Co21Ge2B6 [Fm-3m, No. 225] was studied in r²SCAN, where its elongation ratio of the Wulff shape equals 1, its flatness of the equilibrium crystal shape equals 1, its weighted surface energy of the Wulff shape equals 2.27 J/m2, its formation energy of a 5 nm nanoparticle equals 0.066 eV atom⁻¹ and its sphericity of the Wulff shape equals 0.95.

Within HSE, Bi3AsTe6 [Pm] is found to have a theoretical band-gap energy of 0.9 eV.

Within r²SCAN, Pt3O4 [Pm-3n, No. 223] is found to have a magnetic moment of 0.0 μB/atom.

Within r2SCAN+rVV10, the ordered Hg0.25Cd0.75Se(100) surface [P-43m, No. 215] is found to have an electron affinity χ from a semilocal functional of 5.06 eV and an IE (semilocal DFT) of 5.62 eV.

Li6Co5(P2O7)4 [P-1, No. 2] was studied in r2SCAN+U, where its theoretical density equals 3.43 g/cc and its energy relative to the most stable decomposition products equals 4 meV atom⁻¹.

A dilute Nb solute in Ti3B4 [Immm] was studied in r²SCAN, where its ΔH_sol(Nb) equals -0.21 eV, its solution energy of Nb at the solubility limit equals -0.03 eV and its change in supercell volume due to one Nb atom equals 1.8 Å^3.

The (0001) surface of CrTa2S6 [P-31m] was studied in r2SCAN+rVV10, where its surface energy equals 0.2 J/m2.

chalcopyrite LiGaTe2 [I-42d] was studied in r²SCAN, where its mean atomic volume equals 30 Å³ per atom.

Within the study of a defect (r2SCAN+rVV10, against HSE06's band edges, with one trapped carrier's self-interaction removed), a sulfur antisite on the iodine site in SrSI [C2/m, No. 12] is found to have a defect formation energy at mid-gap under the most favorable growth conditions of 0.60 eV.

Within r²SCAN, Nb3S4 [P63/m] is found to have a theoretical density of 4.95 g/cc, an energy relative to the most stable decomposition products of -21 meV atom⁻¹, an E_coh per atom of 5.75 eV atom⁻¹ and a DOS at EF of 0.48 per eV per atom.

Within LDA, the WAlSi(10-10) surface [P3_212, No. 153] is found to have a surface energy of 2.5 J/m2.

Within r²SCAN, the TmAuAl2(112) surface [Cmcm, No. 63] is found to have a surface energy of 1.3 J/m2.

Within G0W0 from r2SCAN, before the exciton, Na2Se2O7 [P-1, No. 2] is found to have a theoretical G0W0 band gap without excitonic effects of 6.80 eV.

Within r²SCAN, ThNi2Si2 [P4/nmm, No. 129] is found to have a theoretical density of 8.63 g/cc, an energy relative to the most stable decomposition products of -75 meV atom⁻¹, an E_coh per atom of 5.79 eV atom⁻¹ and a DOS at EF of 0.37 per eV per atom. When ThNi2Si2 (ThCr2Si2 type, I4/mmm) is measured, the density is 8.49 g/cm³ (X-ray density, X-ray diffraction).

Within r²SCAN, Pb5Zr4TiO15 [Cm, No. 8] is found to have a theoretical density of 7.80 g/cc, an energy relative to the most stable decomposition products of 34 meV atom⁻¹ and an E_coh per atom of 6.04 eV atom⁻¹.

Within r²SCAN, CuNb2CS2 [P3m1] is found to have a shear modulus of elasticity of 77 GPa and an elastic modulus of 199 GPa.

Within r²SCAN, MnAl7Ti8N16 [P-1, No. 2] is found to have a mean atomic volume of 9 Å³ per atom.

Within r2SCAN+rVV10, PbGeS3 [P2_1/c, No. 14] is found to have a shear modulus of elasticity of 18 GPa and an elastic modulus of 44 GPa.

Within HSE06 with spin-orbit coupling where it matters, at 300 K, spinel MgGa2O4 is found to have an electron density-of-states effective mass (HSE06) of 0.31 m₀.

Within r²SCAN, Sr2MgUO6 [P21/c] is found to have a K0 of 120 GPa.

the full-Heusler Ni2NbGa(111) surface (spin polarization neglected) was studied in r²SCAN, where its work function φ equals 4.8 eV.

HfRh31 [Pm-3m, No. 221] was studied in r²SCAN, where its mean atomic volume equals 14 Å³ per atom.

Within r2SCAN+U, Ca6MoO8 [Fm-3m, No. 225] is found to have an O vacancy formation energy E_vac at the surface of 5.35 eV.

Within r²SCAN, NpRu6Ga5 [Cmmm, No. 65] is found to have a theoretical band-gap energy of 0.0 eV.